Computed values

K2Na3LiI6 (C2/m) by r2SCAN+rVV10 → quadrupole coupling size (Li) 0.016 MHz, highest NQR line (Li) 0.008 MHz
SrPd3P (P4/nmm) by r²SCAN → states at the Fermi level per eV per atom of its element (Sr 4d) 0.12, states at the Fermi level per eV per atom of its element (Pd 4d) 0.39, states at the Fermi level per eV per atom of its element (P 3p) 0.69